amorphous InGaZnO4 (cooled at 3 K/ps), H atom (of a hydroxyl; nearest O at 0.984 and 1.66 Å; its O has Zn at 1.95 Å (which has 4 O), In at 2.17 Å (4 O)) at interstitial H (charge -1; as a hydroxyl; nearest metals Ga at 2.5 Å, Zn at 2.5 Å, In at 2.6 Å, In at 2.6 Å and Zn at 3.3 Å) by LAK on r2SCAN geometries (remark: such values missed their lab check, which had only other elements; a learned potential made the glass; it may ionize in a larger cell; metals trap two of the electrons, and in HSE06 such forms are almost never as stable as charge +1) → electric quadrupole coupling constant C_Q of the ²H nucleus 0.227 MHz, asymmetry ηQ of the quadrupole coupling tensor 0.04